Simulation summary

| Formula | Symmetry | Case | Functional | Isomeric shift of Sn referred to CaSnO<sub>3</sub> or SnO<sub>2</sub> [mm/s] | Electric quadrupole splitting at the tin nucleus [mm/s] | Sn-site V<sub>zz</sub> [×10²¹ V/m²] | EFG asymmetry parameter η at the Sn site |
|---|---|---|---|---|---|---|---|
| Bi<sub>2</sub>Sn<sub>2</sub>Au<sub>3</sub> | C2/m | 119Sn Mössbauer effect | r2SCAN+rVV10 | 2.23 | -0.79 | 8.88 | 0.66 |
| SnCeRb<sub>2</sub>S<sub>4</sub> | P2/m | 119Sn Mössbauer effect | r2SCAN+rVV10 | 3.75 | -0.11 | 1.25 | 0.68 |
| VSn<sub>2</sub>TlF<sub>8</sub> | P-1 | 119Sn Mössbauer effect | DFT-r2SCAN | 3.48 | 1.91 | -22.4 | 0.41 |
| SnNi<sub>5</sub>Te<sub>2</sub> | I4/mmm | 119Sn Mössbauer effect | r2SCAN+rVV10 | 1.33 | 0.24 | -2.85 | 0.00 |
| SnPbRbBr<sub>5</sub> | C2/c | 119Sn Mössbauer effect | r2SCAN+rVV10 | 3.95 | 0.54 | -5.88 | 0.85 |
| Ti4ZnSnN2 | P-6m2 | 119Sn Mössbauer spectrum | DFT-r2SCAN | 1.98 | 2.21 | -26.6 | 0.00 |
| SnCo<sub>3</sub>O<sub>8</sub> | P6<sub>3</sub>mc | 119Sn Mössbauer effect | DFT-r2SCAN | 0.28 | 0.56 | -6.71 | 0.00 |
| SnAu<sub>2</sub>BaSe<sub>4</sub> | I222 | 119Sn Mössbauer effect | r2SCAN+rVV10 | 1.70 | -0.12 | 1.39 | 0.13 |
| SnGaZn<sub>11</sub> | C2/m | 119Sn Mössbauer effect | DFT-r2SCAN | 3.37 | -0.11 | 1.24 | 0.41 |
| Am2Sn2O7 | Fd-3m | 119Sn Mössbauer spectrum | DFT-r2SCAN | 0.14 | -0.63 | 7.61 | 0.00 |
| Sr2SnO4 | P42/ncm | 119Sn Mössbauer spectrum | DFT-r2SCAN | 0.11 | 0.65 | -7.74 | 0.21 |
| SnCrLi<sub>2</sub>F<sub>6</sub> | P1 | 119Sn Mössbauer effect | DFT-r2SCAN | 3.80 | 1.65 | -19.7 | 0.26 |